Calculated properties

Calculations on the gas-phase dissociative ionization e⁻ + MoH2Cl3 → MoH2Cl2⁺ (rearranged) + Cl + 2 e⁻ with PBE0-D3(BJ)//ωB97X-D3(BJ) (remark: not checked against measurements; a ground state's spin is unsure) yield a thermochemical threshold energy at 0 K of 11.97 eV.